Simulation summary

Compound, Symmetry, System, Theory, Remark, Result
ordered CdSe0.625Te0.375, Cm, "neutral missing Se atom (site 3 of 5), relative to the pure elements, supercell of 32 atoms", PET-OMAD-S (machine-learned potential), -, defect formation energy 2.5 eV
PdIrGe, P4/nmm, "Au substituting for Pd, site fraction 1/8", r²SCAN, doubtful: it includes the strain energy of another functional's geometry, ΔE_sub 0.4 eV